ωB97X-D3(BJ) run on gaseous Pb(OH)4, name: tetrahydroxolead finished: E_ZPE = 1.422 eV
rev-vdW-DF2 run on antiparallel bilayer of BN sliding from Ab Ba to Ab Cb stacking, sites lettered from the bottom, anions in capitals (remark: not checked against measurements) finished: lattice constant (fixed at the monolayer value) = 2.509 Å
PBE0-D3(BJ)/SMD//B3LYP-D4 with 12 explicit outer waters run on the aqueous equilibrium [Si(OH)4] + C3H6O3 ⇌ [Si(C3H5O3)(OH)3] + H2O, ligand, in any protonation state: L-lactate (remark: not checked against measurements, and ωB97M-V/SMD's mean absolute error on binding constants is 1.8 log units) finished: log K at 25 °C = -1.6
harmonic transition-state theory on optB88-vdW//rev-vdW-DF2 run on reaction Al(CH3)2* → Al(CH3)* + CH3* on Al/Ni-terminated NiAl(110) precovered with 6.4 CH per nm², 0.94 nm² cell (remark: the same calculation in rev-vdW-DF2 missed its lab check on clean surfaces' barriers; the layer has a lower arrangement that the search missed) finished: base-10 logarithm of the forward reaction rate constant in s⁻¹ at 200 °C = 7.2, base-10 logarithm of the forward reaction rate constant in s⁻¹ at 300 °C = 8.1, base-10 logarithm of the forward reaction rate constant in s⁻¹ at 400 °C = 8.7
optB88-vdW//rev-vdW-DF2 run on Ti5Si3(0001) slab, Si/Ti-terminated, with adsorbed atomic F (remark: the same calculation in rev-vdW-DF2 missed its lab check; the program warned about an electronic state) finished: adsorption energy E_ads (negative = bound) = -6.47 eV, formation energy relative to HF(g) and H2(g) = -2.67 eV
HSE06 ΔSCF on r2SCAN+rVV10 geometries run on hydroxylated anatase TiO2(001) surface (4.7 terminal OH/nm²), C atom (in C2F3O2; bonded to 2 O and C) of the adsorbed product of the step OH* + CF3COOH → O2CCF3* + H2O, coverage 0.78 per nm² (remark: its lab check passed, but had no case like this; the real surface's full reconstruction is left out; the product may have lower forms; less sure, as electrons probably drifted into a level that the hole pulls down) finished: EB(C 1s) (adsorbate-free surface E_vac = 0, calibrated to one experimental line) = 294.89 eV
r2SCAN run on zinc selenide, N–H defect pair (N_Se–H_i), charge 0, C3v symmetry, local vibrational mode: the 4th highest of 4 finished: harmonic frequency shift on replacing the defect's hydrogen with deuterium = -10.0 cm^-1, H/D wavenumber ratio in the harmonic approximation on deuteration of the defect = 1.026, harmonic wavenumber shift Δν for ¹⁵N-for-¹⁴N substitution at the defect's nitrogen atom = -10.3 cm^-1
HSE06 on r2SCAN geometries run on amorphous 2:1:1 indium-gallium-zinc oxide, O atom (bonded to 2 In, 1 Ga and 1 Zn at 1.93 to 2.24 Å), defect-free, quenched sample 3 (remark: such values missed their lab check; a learned potential made the glass) finished: ¹⁷O C_Q = -1.17 MHz
detailed balance with unit sticking on r2SCAN+rVV10//rev-vdW-DF2 run on CH3C(CH3)O adsorbed on Si/Ti-terminated C54-TiSi2(131) (axes a < b < c) (remark: the same calculation in rev-vdW-DF2 missed its lab check on binding energies) finished: log₁₀ of the desorption rate coefficient in s⁻¹ at 200 °C = -3.2, log₁₀ of the desorption rate coefficient in s⁻¹ at 300 °C = 0.6, log₁₀ of the desorption rate coefficient in s⁻¹ at 400 °C = 3.2
r2SCAN run on amorphous In-Ga-Zn oxide (In:Ga:Zn = 5:1:6), O atom (bonded to 1 In, 1 Ga and 2 Zn at 1.88 to 2.15 Å), defect-free, quenched sample 2 (remark: such values missed their lab check; a learned potential made the glass) finished: ¹⁷O C_Q = 1.77 MHz, asymmetry parameter η of the electric field gradient tensor = 0.79
HSE06 (relaxed in HSE06) run on H interstitial in amorphous In-Ga-Zn-O (In:Ga:Zn = 1:3:2), 168-atom sample no. 5, Fermi level at the conduction band minimum, against ½H2 (remark: a learned potential made the glass; the activation energy is too high, to judge by measurements) finished: E_f + Em (lowest formation energy, long-range migration barrier), q = +1 = 0.69 eV
DD-r2SCAN run on baddeleyite-type hafnium oxide, substitutional As impurity at the O site (As_O), on the O site with 3 Hf neighbours at a mean 2.08 Å, net spin 0 μB at charge +1 and 1 μB at charge 0 (remark: it has rearranged away from the named sites; a lower electronic state was found; one charge is never the lowest (negative U); such barriers missed their lab check, and real ones can be far lower) finished: Marcus electron-capture barrier, q = +1 = 0.08 eV